Within DFT (r2SCAN), Na3LiBe2H8 (No. 164) is found to have a r2SCAN band gap without spin-orbit coupling of 5.27 eV.